LDA run on MgNiSi (P4/nmm, tetragonal), Al_Ni defect, 1 of 8 replaced finished: density of electronic states g(E) within roughly 0.4 eV on either side of the Fermi level = 0.458 states/eV per atom
HSE06 run on Ca2ZnO3 (Cmc21), (110) surface, 11.2 Å film (remark: doubtful: the cells may differ in a second way, such as a distortion that only some of them made, so their differences needn't come from the stated change) finished: calculated band gap = 3.1 eV